| Formula | Space group | Method | Result |
|---|---|---|---|
| La2Ni3RuGe4 | P-4m2 | r2SCAN | La 5d orbital occupancy per atom 2.2; occupied La 5d band center relative to the Fermi level -2.91 eV; La 4f orbital occupancy per atom 0.2; occupied La 4f band center relative to the Fermi level -1.92 eV; Ni 3d orbital occupancy per atom 8.8; occupied Ni 3d band center relative to the Fermi level -2.10 eV |
| BaCaRh2Si2 | P4mm | r2SCAN+rVV10 | Ba 5p orbital occupancy per atom 6.0; occupied Ba 5p band center relative to the Fermi level -13.95 eV; Rh 4d orbital occupancy per atom 8.5; occupied Rh 4d band center relative to the Fermi level -3.40 eV; Si 3p orbital occupancy per atom 3.1; occupied Si 3p band center relative to the Fermi level -3.23 eV |
| Na2USe4 | Cmmm | r2SCAN+rVV10 | U 6d orbital occupancy per atom 2.9; U 5f orbital occupancy per atom 2.8; occupied U 5f band centre relative to the VBM -1.13 eV; Se 4p orbital occupancy per atom 4.5; occupied Se 4p band centre relative to the VBM -1.67 eV |
| Ag2Au4Zn5 | C2/m | r2SCAN | Ag 4d orbital occupancy per atom 9.9; occupied Ag 4d band center relative to the Fermi level -4.93 eV; Au 5d orbital occupancy per atom 9.8; occupied Au 5d band center relative to the Fermi level -4.90 eV; Zn 3d orbital occupancy per atom 10; occupied Zn 3d band center relative to the Fermi level -7.70 eV |
| Ba4Pd2PtO10 | P2_1/c | r2SCAN | O 2p orbital occupancy per atom 5.1; occupied O 2p band centre relative to the VBM -2.65 eV |
| Ti3PdIn2 | P4/mmm | r2SCAN | In 5p orbital occupancy per atom 2.5; occupied In 5p band center relative to the Fermi level -3.43 eV |
| FePt9Zn2 | P4/mmm | r2SCAN | Fe 3d orbital occupancy per atom 6.4; occupied Fe 3d band center relative to the Fermi level -4.12 eV; Pt 5d orbital occupancy per atom 9.0; occupied Pt 5d band center relative to the Fermi level -3.48 eV; Zn 3d orbital occupancy per atom 10; occupied Zn 3d band center relative to the Fermi level -7.15 eV |
| C21H16Cl2O | P-1 | r2SCAN+rVV10 | Cl 3p orbital occupancy per atom 5.1; occupied Cl 3p band centre relative to the VBM -3.73 eV |